r2SCAN+U, at the ground state's structure run on orthorhombic BFN2Sr2 (Pnma, No. 62) finished: estimated E_C − E_5d(Ce³⁺) = 0.33 eV
HSEsol run on monoclinic Ba8CoNb7O28 (Cm, No. 8) finished: cell volume per atom = 19.6 Å^3/atom